Calculated properties

alpha-Al<sub>2</sub>O<sub>3</sub> (space group R-3c, no. 167), pair made of carbon incorporated on the aluminum sublattice and fluorine incorporated on the oxygen sublattice by PBE0 (remark: C_Al–F_O(-3) has rearranged away from the named sites; C_Al–F_O can rearrange into a lower defect; the host may rearrange around C_Al(-3)) → E<sub>b</sub> ((C<sub>Al</sub>–F<sub>O</sub>)<sup>-3</sup> from C<sub>Al</sub><sup>-3</sup> + F<sub>O</sub><sup>0</sup>, positive if bound) 5.18 eV
rutile GeO<sub>2</sub>, pair made of aluminum incorporated on the germanium sublattice and fluorine incorporated on the oxygen sublattice by r2SCAN → minimum energy found with respect to the nearest pair for charge 0 and defect–defect distance 3.35 Å 0.39 eV, minimum energy found with respect to the nearest pair for charge 0 and defect–defect distance 3.45 Å 0.39 eV, minimum energy found with respect to the nearest pair for charge 0 and defect–defect distance 3.93 Å 0.44 eV, minimum energy found with respect to the nearest pair for charge 0 and defect–defect distance 4.33 Å 0.37 eV, minimum energy found with respect to the nearest pair for charge 0 and defect–defect distance 4.41 Å 0.42 eV
SnHgAg<sub>2</sub>TeSe<sub>3</sub> (space group Cm, no. 8), selenium vacancy defect, site 2a at 0.84 0 0.72, in the growth that favours it most by r2SCAN+rVV10 with HSE06 band edges (remark: further charges may be stable) → ΔH<sub>f</sub> (E<sub>F</sub> = E<sub>VBM</sub> + E<sub>g</sub>/2) 1.19 eV
NiZr<sub>3</sub>O (space group Cmcm, no. 63), (010)-oriented surface, outermost layer 2 O, subsurface Zr and, on the other side, outermost layer Zr, subsurface 2 Zr by r2SCAN → mean surface energy γ 1.67 J/m2, tensile surface stress averaged over both faces and all in-plane directions 0.5 N/m